Simulation summary

* Ba2GeSe4 in P21/m, no. 11, selenium-site phosphorus (site 2 of 3), 1-in-16 replacement: r²SCAN lattice constant a 7.099 Å, cell length b 7.162 Å, c lattice constant 9.204 Å, average distance from the dopant site to its nearest neighbor 2.274 Å, ΔV_atom/V_atom 0.183 %
* CaCu2GaGe in Imm2: optB88-vdW (remark: doubtful: it includes the strain energy of another functional's geometry) enthalpy of formation -0.3 eV/atom
* Sr2CoNbO6 in Fm-3m, no. 225, cobalt-site zinc, 1-in-4 replacement: HSE12 (remark: doubtful: the run may have ended in a false, metastable or unconverged electronic or spin state) theoretical widest band gap in the vicinity of the Fermi level 2.928 eV, theoretical HOMO-LUMO energy gap ΔEHL 0.000 eV, total magnetic moment per cell 1 μB, maximum local spin moment 0.091 μB
* TiSiSb(100) in P4/nmm, no. 129, slab thickness = 9.0 Å: r²SCAN+D3(BJ)-ATM work function Φ 4.4 eV
* TiInNi2O6 in R3, no. 146: PBEsol near-Fermi-level density of states (DOS, window half-width ≈ 0.4 eV) 0.305 states/eV per atom, spin polarisation near the Fermi level 37.44 %, maximum local spin moment 1.137 μB, excess enthalpy over a mechanical mixture of R3c InNiO3 and R3c TiNiO3 11.08 meV per atom
* NaHf2VF11 in C2/m, neutral F vacancy (site 5 of 5), 30-atom cell: EV93 total magnetic moment per cell 6.989 μB, maximum local spin moment 2.861 μB
* Cd4Zn2S3Te3 in Cm: r²SCAN me* 0.12 m₀
* V8CrW3 in C2/m, no. 12: HSE06 theoretical bandgap energy 0.0 eV
* Sc5Si2Bi in Fmmm, no. 69, silicon-site antimony, 1-in-8 replacement: PBEsol near-Fermi-level density of states (DOS, window half-width ≈ 0.4 eV) 1.169 states/eV per atom
* CuGeO3, copper-site lithium in a sheet, 1-in-6 replacement: r²SCAN+rVV10 valence band maximum below the vacuum level 7.0 eV
* SrCa2YSe4 in P2/m, no. 10, neutral vacancy on the calcium sublattice (site 2 of 2), relative to the pure elements, supercell of 32 atoms: r²SCAN defect formation energy 2.0 eV
* Hf3Ti2N5 in I4/mmm, no. 139, neutral vacancy on the hafnium sublattice (site 2 of 2), relative to the pure elements, supercell of 50 atoms: PET-OMat-S (machine-learned potential) defect formation energy 2.4 eV
* K2YBiS4 in P2/m, no. 10, neutral vacancy on the potassium sublattice (site 2 of 2), relative to the pure elements, supercell of 32 atoms: r²SCAN defect formation energy 3.6 eV
* Mg2Ir5B2Ge in P4/mbm, no. 127: HISS near-Fermi-level density of states (DOS, window half-width ≈ 0.4 eV) 0.101 states/eV per atom
* RhCuAl in Fmmm, no. 69: SevenNet-l3i5 (machine-learned potential) (remark: doubtful) mean atomic volume 16 Å3/atom
* Mg2HgZnTe4 in Pm, no. 6, neutral interstitial magnesium, relative to the pure elements, supercell of 32 atoms: PBEsol defect formation energy -0.4 eV
* Ti5Mo3 in Pmm2, no. 25, titanium-site tantalum (site 1 of 4), 1-in-20 replacement: HISS (remark: doubtful: the cell isn't fully relaxed) near-Fermi-level density of states (DOS, window half-width ≈ 0.4 eV) 0.852 states/eV per atom
* spinel CdIn2O4: HISS theoretical widest band gap in the vicinity of the Fermi level 3.588 eV, theoretical HOMO-LUMO energy gap ΔEHL 3.588 eV
* U2ReAl3 in P63/mmc, no. 194: r²SCAN (remark: doubtful) enthalpy of formation -0.3 eV/atom
* BiInO3(001) in Pnma, no. 62, slab thickness = 8.4 Å: HSE06 theoretical bandgap energy 3.5 eV
* Pb4Se3Te in P4/mmm, no. 123: HSE06 theoretical widest band gap in the vicinity of the Fermi level 0.599 eV, theoretical HOMO-LUMO energy gap ΔEHL 0.599 eV
* MnGaGe(001) in I4/mmm, no. 139, slab thickness = 11.5 Å: HSE06 (remark: doubtful: it includes the strain energy of another functional's geometry) E_surf 0.8 J/m^2
* GaAlB2N4 in P3m1, no. 156: PBEsol B0 252 GPa
* melilite-type Sr2ZnGe2OS6: DD-r²SCANH theoretical widest band gap in the vicinity of the Fermi level 4.232 eV, theoretical HOMO-LUMO energy gap ΔEHL 4.232 eV; vs measured: band gap 3.3 eV (tetragonal)